DFT results

| compound | symmetry | system | expt. | functional | remark | result |
|---|---|---|---|---|---|---|
| MnGeO2 | Cmc21, #36 | - | - | LDA+U | - | maximum site-projected spin moment 4.580 μB |
| Cs2MoI3Br3 | P-3m1, #164 | +2% biaxial strain parallel to (0001) | - | HSEsol | - | maximum site-projected spin moment 1.790 μB |
| Hf3VTe8 | R-3m, #166 | - | - | HSE06+D3(BJ) | doubtful | maximum site-projected spin moment 1.895 μB |
| AcMnTeO6 | P-31m, #162 | - | - | HSE03 | not the ground state | maximum site-projected spin moment 3.074 μB |
| beta-oxygen | R-3m, #166 | - | - | SCAN+rVV10 | - | maximum site-projected spin moment 0.832 μB |
| PbOsF6 | R-3m, #166 | - | - | r²SCAN | - | maximum site-projected spin moment 1.202 μB |
| V2GaSn2 | Cmce, #64 | - | - | PBE | - | maximum site-projected spin moment 0.000 μB |
| C4H8CuN2O4 | P21/c, #14 | at 2 GPa | - | r2SCAN+D3(BJ) | - | maximum site-projected spin moment 0.671 μB |
| NiB2O4 (nickel metaborate) | C2/c, #15 | ↑↓↑↓ spin order | - | PBE0-1/3 | - | maximum site-projected spin moment 1.772 μB; relative energy E_rel (ferromagnetic start = 0) -0.616 meV per Ni atom |
| RbCuGaF6 | P312 | - | - | HSE06 | - | maximum site-projected spin moment 0.786 μB |
| C10H12Br2CuN4O2 | P-1, #2 | at 1 GPa | - | Hartree-Fock | - | maximum site-projected spin moment 0.892 μB |
| CrAsSe4 | C2/m, #12 | parallel spin configuration | - | rev-vdW-DF2 | - | maximum site-projected spin moment 2.347 μB; near-Fermi-level density of states (DOS, window half-width ≈ 0.4 eV) 0.532 states/eV per atom; spin polarization near EF 23.40 % |
| CrRuP | Pnma, #62 | - | - | PBEsol | - | maximum site-projected spin moment 2.347 μB |
| Y2ZnMnO6 | C2/m, #12 | moments aligned ferromagnetically | - | LDA+U | - | maximum site-projected spin moment 2.956 μB |
| CoCl2 (cobalt chloride) | Fm-3m, #225 | - | CoCl2 (rhombohedral, R-3m): ordered moment = 3.1 μB (for Co, neutron diffraction) | r2SCAN+SOC | not the ground state | maximum site-projected spin moment 2.610 μB; max. abs. orbital moment on a single atom 0.088 μB |
| LaMnSbO6 | P312, #149 | - | - | AM05 | - | maximum site-projected spin moment 2.574 μB |